| crystal | space group | theory | average volume per atom [Å³/atom] |
|---|---|---|---|
| orthorhombic Ca₂PdAu | Cmmm, no. 65 | DFT-PBEsol | 21.8 |
| tetragonal Cs₂SnCl₃Br | I4mm, no. 107 | DFT-PBEsol | 37.7 |
| monoclinic Hf₃Zr₂Se₁₀ | C2/m, no. 12 | MACE-MPA-0+D3(BJ) (machine-learned potential) | 24.1 |
| orthorhombic BeCdSi₂P₄ | Ama2, no. 40 | DFT-PBEsol | 18.9 |
| monoclinic Ga₄Ge₄TeS₃ | Pm, no. 6 | rev-vdW-DF2 | 24.3 |
| InAsF6 | R-3 | DFT-PBEsol | 15.6 |
| monoclinic FeNiSe₄ | C2/m, no. 12 | r2SCAN+rVV10 | 18.7 |
| cubic BaPbUCoO₆ | F-43m, no. 216 | DFT-PBEsol | 13.8 |
| tetragonal ZrNbSn | I4/mmm, no. 139 | r2SCAN+D3(BJ)-ATM | 21.0 |
| tetragonal YNpSb₂ | P4/mmm, no. 123 | PET-OMat-S (machine-learned potential) | 30.3 |
| orthorhombic Ti₅Re₃ | Pmm2, no. 25 | PET-OMAD-S (machine-learned potential) | 15.3 |
| LiNbO3-type ZnGeO₃ | - | rigid-ion Morse (force field) | 9.4 |